First-principles data

Zn2Pt in Fm-3m | PBE | elastic stiffness constant C44 14.62 GPa | isotropic Poisson ratio (VRH) 0.442 | longitudinal wave speed c_L in a polycrystal 3.456 km s⁻¹
InSbS4 in Cmmm, at 6 GPa | PBEsol | longest S bond length in the first coordination shell 2.575 Å | change in cell volume -7.592 %